Crystal & Space group & System & Functional & Remark & Result & experiment \\
\hline
LuAlBr$_2$Cl$_4$ & P1 & - & rVV10 & - & E$_{form}$ -1.95 eV per atom & - \\
ZrIrCuZn & I-4m2 & - & r²SCAN+D3(BJ) & - & average volume per atom 15.0 Å³ per atom & - \\
Al3P2As & P63mc & - & DFT-r2SCAN & - & m$_e$* 0.34 mₑ & - \\
ZrTiNSe & R3m & lattice fixed to that of ZrTiCSe & AM05 & - & mean density of states in a window of roughly ±0.2 eV centred on E$_F$ 0.585 states/eV per atom; average Fermi velocity 3.943 10⁵ m/s & - \\
SrCo2Ge2 & Fmmm & - & DFT-HSE06 & - & average volume per atom 17.2 Å³ per atom & - \\
Ir$_2$Si$_3$ & P6$_3$/mmc & - & DFT (LDA) & - & mean density of states in a window of roughly ±0.2 eV centred on E$_F$ 0.301 states/eV per atom & - \\
GeI$_{6}$SbTl & P312, #149 & - & TPSSh & - & calculated direct gap E$_g$,dir 2.186 eV & - \\
Si$_2$S$_3$O & C2 & (010) in-plane biaxial strain of +3%, no out-of-plane cell relaxation & DFT-PBEsol & - & softest optical mode frequency at q = 0 (negative if unstable) 92.75 1/cm & - \\
W$_4$Cu & I4/m & - & DFT-r2SCAN & - & crystal density 17.41 g cm⁻³; nearest-neighbor distance averaged over all atoms 2.671 Å; cell length a 6.923 Å; c-axis lattice parameter 3.180 Å; average Cu-site bond length (14 nearest neighbors) 2.882 Å & - \\
cubic BaPbO$_3$ & - & - & DFT-r2SCAN & - & crystal density 8.243 g cm⁻³; nearest-neighbor distance averaged over all atoms 2.324 Å; cell length a 4.292 Å; average Pb-site bond length (6 nearest neighbors) 2.146 Å & density 8.3 g/cm³ (perovskite), a = 4.273 Å (cubic perovskite) \\
KMgSbCl$_6$ & P312 & - & PET-MAD-S 1.6 (machine-learned potential) & - & bulk modulus B$_0$ 17 GPa & - \\
Ba4BiTaO8 & Cmmm & - & DFT-PBEsol & without LO-TO splitting & maximum zone-center phonon frequency (no LO-TO splitting) 786 1/cm & - \\
CrMo & Fd$\bar{3}$m & lattice fixed to that of VMo & DFT-r2SCAN & - & magnetic moment per atom 0.00 Bohr magnetons per atom & - \\
Ag$_2$HfCl$_6$ & R$\bar{3}$ & - & DFT-HSE06 & - & calculated direct gap E$_g$,dir 4.613 eV & - \\
HfAgCu & I4mm & - & SevenNet-l3i5 (machine-learned potential) & - & Voigt–Reuss–Hill shear modulus 27.59 GPa; isotropic Young's modulus in the Voigt–Reuss–Hill (VRH) scheme 76.71 GPa; stiffness matrix element C11 121.6 GPa; stiffness matrix element C12 113.7 GPa; stiffness matrix element C13 109.2 GPa; stiffness matrix element C33 146.6 GPa & - \\
PbSe2 & I4/mcm & - & BEEF-vdW & - & E$_{form}$ -0.35 eV per atom & - \\